Computed values

| compound | case | theory | remark | result |
|---|---|---|---|---|
| clean Mo(110) | reaction [CH2O]* + Mo(NtBu)2(NMe2)2 → NMe2* + [CH2O]Mo(NtBu)2(NMe2)* (Mo(NtBu)2(NMe2)2 = bis(tert-butylimido)bis(dimethylamido)molybdenum) at a full inhibitor layer of trimethoxy(propyl)silane (bound by Si(nPr)(OMe)3 → SiC5H13O2* + CH2O* + ½ H2; 2.0 per nm²), less one molecule per cell,, 1.54 nm² surface unit cell | optB88-vdW//r2SCAN+rVV10 | not checked against measurements | transition-state energy relative to the separated reactants -0.28 eV; transition-state energy relative to the adsorbed state 1.17 eV; reaction energy from the separated reactants to the adsorbed products -1.32 eV |
| bare Cu(111) | reaction [C2F3O2]* + Hf(NMe2)4 → NMe2* + [C2F3O2]Hf(NMe2)3* (Hf(NMe2)4 = tetrakis(dimethylamido)hafnium) at a full inhibitor layer of CF3COOH (bound by CF3COOH → C2O2F3* + ½ H2; 6.1 per nm²), 1.48 nm² cell | optB88-vdW//r2SCAN+rVV10 | not checked against measurements; a lower path may exist; from a constrained structure, not a true saddle | transition-state energy relative to the separated reactants 3.79 eV |
| a-HfO₂ (6.7 OH/nm²) | reaction O-H* + HfCp(NMe2)3 → O-Hf(C5H5)(NMe2)2* + HNMe2 (HfCp(NMe2)3 = (cyclopentadienyl)tris(dimethylamido)hafnium) at a full inhibitor layer of ethanol (bound by EtOH + OH* → C2H5O* + H2O; 5.9 per nm²), less one molecule per cell,, 1.19 nm² surface unit cell | HSE06-D3(BJ)//r2SCAN+rVV10 | not checked against measurements; one patch of a glass that a learned potential made | transition-state energy relative to the separated reactants 1.23 eV; transition-state energy relative to the adsorbed state 2.25 eV; transition-state energy difference between the inhibited and uninhibited surfaces (inhibited − uninhibited, each at its best site) 2.98 eV; reaction energy from the separated reactants to the adsorbed products 1.20 eV; ΔE, separated reactants → separated products 0.06 eV |
| amorphous SiO₂ surface with 1.4 free OH/nm² | etch step (*O)3SiF + HF(g) + H2O(g) → (*O)2SiF2 + *OH + H2O(g) (HF breaking the Si-O back bond, with H2O as the proton's relay), cleavage of the 1.66 Å bond of the Si initially coordinated by F at 1.58 Å and O at 1.62, 1.64 and 1.66 Å, cell area 1.45 nm² | HSE06-D3(BJ)//r2SCAN+rVV10 with a ωB97M-V cluster correction | r2SCAN+rVV10 missed its lab check on barriers; one patch of a glass that a learned potential made; one site of one small amorphous model; the surface is metastable, as it has a lower form | transition-state energy relative to the separated reactants -0.57 eV; backward barrier from the surface-bound products 1.79 eV |
| Si₃₆N₂₂C₂₈H₅₄ model of a-SiCN:H at 39 at% H | reaction Si-N + H2O → Si-OH + H-N of one molecule with one Si-N bond, for a single 1.75 Å bond selected for its low transition-state energy, attacked Si coordinated by 1 H and 3 N, leaving N by 3 Si at 113° and 122° to that bond | r2SCAN+rVV10 | barely checked against measurements; the glass is a bond-switching model; probably about 0.2 eV too low, to judge by coupled cluster on molecules; the highest of 2 saddles | ETS (vs. free gas + empty glass) 0.49 eV; Ea (from the molecule's lowest state next to the bond) 0.88 eV |
| clean Pt(111) | reaction Ru(tmm)(CO)3 → C7H5O3Ru* + H* (by C-H scission; Ru(tmm)(CO)3 = tricarbonyl(trimethylenemethane)ruthenium) at a full inhibitor layer of butanethiol (bound by BuSH → C4H9S* + ½ H2; 5.4 per nm²), less one molecule per cell,, 1.67 nm² surface unit cell | r2SCAN+rVV10 | not checked against measurements; an unconfirmed saddle | transition-state energy relative to the separated reactants 0.73 eV; transition-state energy relative to the adsorbed state 1.30 eV; transition-state energy difference between the inhibited and uninhibited surfaces (inhibited − uninhibited, each at its best site) 3.76 eV |
| a-Si₃N₄ with 4.3 NH₂/nm² and 4.3 NH/nm² | reaction [C2H3O2]* + Ru(EtCp)(dmpd) → dmpd* + [C2H3O2]Ru(EtCp) (Ru(EtCp)(dmpd) = (2,4-dimethylpentadienyl)(ethylcyclopentadienyl)ruthenium) at a full inhibitor layer of acetic acid (bound by AcOH + NH2* → C2H3O2* + NH3; 4.3 per nm²), less one molecule per cell,, 1.16 nm² surface unit cell | HSE06-D3(BJ)//r2SCAN+rVV10 | not checked against measurements; from a constrained structure, not a true saddle; its edge-sharing tetrahedra may be unusually reactive; one patch of a glass that a learned potential made; the slab has a lower form | transition-state energy relative to the separated reactants 4.19 eV; transition-state energy relative to the adsorbed state 5.26 eV |
| bare W(110) | reaction HfCp(NMe2)3 → C11H22HfN3* + H* (by C-H scission; HfCp(NMe2)3 = (cyclopentadienyl)tris(dimethylamido)hafnium) at a full inhibitor layer of butylamine (bound by BuNH2 → C4H10N* + ½ H2; 6.1 per nm²), 1.48 nm² cell | optB88-vdW//r2SCAN+rVV10 | not checked against measurements; from a constrained structure, not a true saddle; the inhibitors move aside, over an unknown barrier | transition-state energy relative to the separated reactants 7.56 eV; transition-state energy relative to the adsorbed state 8.36 eV; transition-state energy difference between the inhibited and uninhibited surfaces (inhibited − uninhibited, each at its best site) 10.08 eV |
| clean Ru(0001) | reaction HfCp(NMe2)3 → Hf(C5H5)(NMe2)2* + NMe2* (HfCp(NMe2)3 = (cyclopentadienyl)tris(dimethylamido)hafnium) at a full inhibitor layer of trimethoxy(propyl)silane (bound by Si(nPr)(OMe)3 → SiC6H15O3* + ½ H2; 1.9 per nm²), 1.57 nm² surface unit cell | r2SCAN+rVV10 | not checked against measurements; the inhibitors move aside, over an unknown barrier | transition-state energy relative to the separated reactants 2.03 eV; transition-state energy relative to the adsorbed state 2.82 eV; transition-state energy difference between the inhibited and uninhibited surfaces (inhibited − uninhibited, each at its best site) 4.52 eV |
| a-Al₂O₃ (7.2 OH/nm²) | reaction [C6H6N]* + WCl5 → Cl* + [C6H6N]WCl4 at a full inhibitor layer of aniline (bound by aniline + OH* → C6H6N* + H2O; 4.5 per nm²), less one molecule per cell,, 1.11 nm² surface unit cell | optB88-vdW//r2SCAN+rVV10 | not checked against measurements; one patch of a glass that a learned potential made; the slab has a lower form | transition-state energy relative to the separated reactants -0.28 eV; transition-state energy relative to the adsorbed state 0.53 eV; ΔE, separated reactants → separated products -0.32 eV |
| TiN (100), bare | reaction [C5H4N]* + Ru(PhEt)(Et-chd) → [C5H4N]Ru(PhEt)* + Et-chd (Ru(PhEt)(Et-chd) = (1-ethyl-1,4-cyclohexadiene)(ethylbenzene)ruthenium) at a full inhibitor layer of pyridine (bound by pyridine → C5H4N* + ½ H2; 4.5 per nm²), 1.78 nm² surface unit cell | rev-vdW-DF2//r2SCAN+rVV10 | not checked against measurements; from a constrained structure, not a true saddle | transition-state energy relative to the separated reactants 5.71 eV |